Computed values

r2SCAN+U predicts that cubic K4U3NbO12 (Im-3m) has a nearest-neighbour bond length d(Nb–O) of 2.02 Å, a nearest-neighbour bond length d(U–O) of 2.12 Å and a nearest-neighbour bond length d(K–O) of 2.99 Å.